{"formula": "CdPb₂STe₂", "sg": "P3̄m1, No. 164", "case": "(112̄0) facet, 6.5 Å slab", "xc": "DFT (LDA)", "valence band maximum below the vacuum level [eV]": 4.82}
{"formula": "ClOSc", "case": "2D slab", "xc": "rSCAN", "valence band maximum below the vacuum level [eV]": 8.76}